First-principles data

Formula & Space group & Case & Theory & Remark & Formation energy [eV] \\
\hline
Hf₆FeNi intermetallic & C2/m & neutral V_Hf defect (12-fold site), relative to the pure elements, supercell of 32 atoms & r2SCAN+rVV10 & - & 2.96 \\
Pt₃Pd₅ intermetallic & R3̄m & neutral V_Pt defect, in the platinum-rich limit, using a cell of 32 atoms & rVV10 & doubtful: it includes the strain energy of another functional's geometry & 0.82 \\
Zn₃Cd₅SSe₇ & R3m & neutral V_Se defect (site 2 of 7), relative to the pure elements, supercell of 48 atoms & HSE & doubtful: it includes the strain energy of another functional's geometry & 2.77 \\
ZnCd₅S₅Te & Cm & neutral Hᵢ defect, relative to the pure elements, supercell of 36 atoms & BEEF-vdW & doubtful: it includes the strain energy of another functional's geometry & 1.91 \\